Calculated properties

1. Zn4Ba4N (I4/mmm, tetragonal), V_N^0 defect, supercell size: 36 atoms: GGA-PBEsol DOS within ~0.4 eV of EF 0.738 states/eV per atom